Computed values

Si vacancy near the interface of SiO2 on Si(001) under 1.5% biaxial compression, depth 7.7 Å in Si (interface 1), site coordinated by 4 Si by DFT (r2SCAN) (remark: one site in one model; the same calculation in HSE06 missed its lab check) -> thermodynamic transition level ε(0/-1) relative to the Si valence band maximum 0.38 eV
near-interfacial V_Si center in a Si4O5N2-on-Si(001) stack, depth 1.8 Å in Si (interface 2), site coordinated by 4 Si by HISS (remark: one site in one model; a metastable level in HSE06; includes a wider rearrangement of the stack; not converged with the cell's size; the same calculation in HSE06 missed its lab check) -> thermodynamic transition level ε(+2/+1) relative to the Si valence band maximum 0.05 eV, thermodynamic transition level ε(+1/0) relative to the Si valence band maximum 0.07 eV
interstitial H near the interface of HfO2/SiO2 on Si(110), 2.7 Å into the amorphous SiO2 from interface 4, the lower (110) face of Si against SiO2, bonded to 1 O at charge +1, bonded to 1 H at charge -1 by TASK (remark: one site in one model; the defect moves or rebonds away from this site; its depth differs with its charge; the same calculation in HSE06 missed its lab check) -> thermodynamic transition level ε(+1/-1) relative to the Si valence band maximum 0.33 eV
interstitial H near the Si(001)/HfO2 interface, 0.9 Å into the Si from interface 1, the upper (001) face of Si against HfO2, bonded to 1 O at charge +1, bonded to 1 Si at charge -1 by TASK (remark: one site in one model; one charge is only metastable; its depth differs with its charge; the same calculation in HSE06 missed its lab check) -> thermodynamic transition level ε(+1/0) relative to the Si valence band maximum 1.37 eV